rev-vdW-DF2 gives a 2-atom Sn cluster on monolayer 1T-HfS2 (lowest form found, unreacted with the surface) (remark: the same calculation in r2SCAN+rVV10 missed its lab check; the program warned about an electronic state) a per-atom atomization energy of the supported cluster, to free atoms and the bare surface of 2.23 eV.